Calculated properties

| Crystal | Space group | System | Method | Remark | Result |
|---|---|---|---|---|---|
| Zr2Co21B6 | Fm-3m | - | r2SCAN | - | permittivity at 633 nm (ε1) 2.4 |
| Zr4IrAu | P4/mmm | 193Ir Mössbauer spectrum | r2SCAN | - | quadrupole splitting (Ir) -1.91 mm/s; field gradient Vzz (Ir) -12.4 ×10²¹ V/m²; field gradient's asymmetry (Ir) 0.00 |
| Cu3VTe3S | R3m, #160 | electrons | HSE06 + SOC | - | Seebeck coefficient at 900 K (doping 1e+18 per cm³) -224 μV/K; Seebeck coefficient at 900 K (doping 1e+19 per cm³) -601 μV/K; Seebeck coefficient at 900 K (doping 1e+20 per cm³) -415 μV/K; Seebeck coefficient at 900 K (doping 1e+21 per cm³) -220 μV/K |
| amorphous TiO2 on monolayer MoSe2 | - | - | r²SCAN with hybrid band edges | a learned potential made the glass; this method failed its lab check | electron barrier 0.006 eV |
| C9H7AgN2 | P21 | S on N's site, site 2a at 0.02 0.51 0.29, in equilibrium with the phases into which the crystal would decompose | r²SCAN+rVV10 with HSE06 band edges | - | formation energy with Fermi level at valence band top (charge +1) 0.28 eV |
| FeRh5Zn2 | I4/mmm, #139 | - | r²SCAN + SOC | - | magnetic anisotropy constant -1.28 MJ/m³; magnetic anisotropy energy -0.86 meV per magnetic atom |
| Y2Ni2Pt5Cu | P4/mbm, #127 | - | r²SCAN + SOC | - | magnetic anisotropy constant 0.041 MJ/m³; magnetic anisotropy energy 0.021 meV per magnetic atom |
| Zn2MnPd2O8 | C2/m, #12 | - | r²SCAN + SOC | - | orbital moments (spins along [1 0.32 −0.15], Mn) -0.014 μB |
| BaAu2GeSe2S2 | C2, #5 | - | r²SCAN+rVV10 | - | quadrupole coupling size (Au) 562 MHz; highest NQR line (Au) 281 MHz; field gradient's asymmetry (Ge) 0.27 |
| La3Au2In9 | Immm | - | r2SCAN | - | field gradient Vzz (Au) 1.56 ×10²¹ V/m²; field gradient's asymmetry (Au) 0.92; quadrupole coupling size (Au) 20.7 MHz; highest NQR line (Au) 11.7 MHz |
| Sr2SnS3F2 | Pnma | holes | HSE06 + SOC | - | Seebeck coefficient at 900 K (doping 1e+18 per cm³) 781 μV/K; Seebeck coefficient at 900 K (doping 1e+19 per cm³) 583 μV/K; Seebeck coefficient at 900 K (doping 1e+20 per cm³) 386 μV/K; Seebeck coefficient at 900 K (doping 1e+21 per cm³) 200 μV/K |
| BaAl2Si3O4N4 | Cmc21, #36 | electrons | HSE06 + SOC | - | Seebeck coefficient at 600 K (doping 1e+21 per cm³) -37 μV/K |